N on O's site in amorphous In-Zn oxide (In:Zn = 1:2) (Fermi level at the conduction band minimum, against ½N2 and ½O2) was studied in r²SCAN (remark: a learned potential made the glass; not checked against measurements, and a related check on crystals missed; a single hole may be bound too weakly), where its σ of the defect formation energy E^f over all sampled sites for q = 0 equals 0.19 eV.
Within HISS, H_i defect in amorphous In-Ga-Zn oxide, cation ratio In:Ga:Zn = 5:1:6 (Fermi energy at E$_{C}$, chemical potential set by ½H$_{2}$) (remark: a learned potential made the glass; not checked against measurements; some of its traps are shallow in r2SCAN, and may ionise in a larger cell) is found to have a σ of the defect formation energy E^f over all sampled sites for q = -1 of 0.46 eV.
Cl_i in a-InGaZnO$_{4}$ (Fermi energy at E$_{C}$, chemical potential set by ½Cl$_{2}$) was studied in r²SCAN (remark: a learned potential made the glass; not checked against measurements), where its σ of the defect formation energy E^f over all sampled sites for q = -1 equals 0.47 eV.
N_O in amorphous In-Ga-Zn-O (In:Ga:Zn = 2:1:1) (E$_{F}$ = E$_{C}$, with ½N$_{2}$ and ½O$_{2}$ as reference states) was studied in r²SCAN (remark: a learned potential made the glass; not checked against measurements, and a related check on crystals missed), where its σ of the defect formation energy E^f over all sampled sites for q = +1 equals 0.38 eV and its σ of the defect formation energy E^f over all sampled sites for q = -1 equals 0.25 eV.
two H trapped at one O vacancy in amorphous In–Ga–Zn–O with an In:Ga:Zn cation ratio of 2:3:1 (E$_{F}$ = E$_{C}$, with ½O$_{2}$ and ½H$_{2}$ as reference states) was studied in HSE06 (relaxed in HSE06) (remark: a learned potential made the glass; not checked against measurements), where its σ of the defect formation energy E^f over all sampled sites for q = +2 equals 0.54 eV and its σ of the defect formation energy E^f over all sampled sites for q = 0 equals 0.41 eV.
Within r²SCAN, O-vacancy defect in a-In-Ga-Zn-O of metal composition In:Ga:Zn = 3:2:1 (atomic) (Fermi energy at E$_{C}$, chemical potential set by ½O$_{2}$) (remark: a learned potential made the glass; not checked against measurements) is found to have a σ of the defect formation energy E^f over all sampled sites for q = +2 of 0.56 eV.
an H at an O vacancy site in amorphous In Zn oxide with In and Zn in the atomic ratio 1:5 (E$_{F}$ = E$_{C}$, with ½O$_{2}$ and ½H$_{2}$ as reference states) was studied in DD-PBE0 (remark: a learned potential made the glass; not checked against measurements), where its σ of the defect formation energy E^f over all sampled sites for q = +1 equals 0.34 eV.
interstitial Cl in amorphous In-Ga-O with an In/Ga atomic ratio of 1/1 (Fermi energy at E$_{C}$, chemical potential set by ½Cl$_{2}$) was studied in r²SCAN (remark: a learned potential made the glass; not checked against measurements), where its σ of the defect formation energy E^f over all sampled sites for q = -1 equals 0.38 eV.
an H at an O vacancy site in amorphous Ga Zn oxide with Ga and Zn in the atomic ratio 1:1 (E$_{F}$ = E$_{C}$, with ½O$_{2}$ and ½H$_{2}$ as reference states) was studied in HSE06 (remark: a learned potential made the glass; not checked against measurements; some of its traps are shallow in r2SCAN, and may ionise in a larger cell), where its σ of the defect formation energy E^f over all sampled sites for q = -1 equals 0.42 eV.
Within HISS, H_i defect in amorphous In-Ga-Zn oxide, cation ratio In:Ga:Zn = 1:1:2 (Fermi energy at E$_{C}$, chemical potential set by ½H$_{2}$) (remark: a learned potential made the glass; not checked against measurements) is found to have a σ of the defect formation energy E^f over all sampled sites for q = +1 of 0.24 eV and a site-to-site spread (1σ) in the formation energy of the -1 state with only the hydride counted for the -1 state of 0.32 eV.
O_i defect in amorphous In-Ga-Zn oxide, cation ratio In:Ga:Zn = 5:1:3 (Fermi energy at E$_{C}$, chemical potential set by ½O$_{2}$) was studied in HSE06 (remark: a learned potential made the glass; not checked against measurements, and a related check on crystals missed), where its σ of the defect formation energy E^f over all sampled sites for q = 0 equals 0.22 eV and its σ of the defect formation energy E^f over all sampled sites for q = -2 equals 0.42 eV.
Within HSE06, F_O in amorphous In-Ga-Zn-O (In:Ga:Zn = 1:3:2) (E$_{F}$ = E$_{C}$, with ½F$_{2}$ and ½O$_{2}$ as reference states) (remark: a learned potential made the glass; not checked against measurements; some of its traps are shallow in r2SCAN, and may ionise in a larger cell) is found to have a σ of the defect formation energy E^f over all sampled sites for q = -1 of 0.47 eV.